Computed values

compound & symmetry & case & functional & average distance from each atom to its closest neighbor [Å] & film thickness measured between the outermost atomic centers [Å] & shortest interatomic distance [Å] \\
\hline
ScInN₂(112̄0) & P3m1 & 7.1 Å film & GGA-PBEsol & 2.055 & 5.446 & 2.008 \\
wurtzite ZnSe & P63mc & (10-10) surface, 10.3 Å film & GGA-PBEsol & 2.392 & 8.468 & 2.326 \\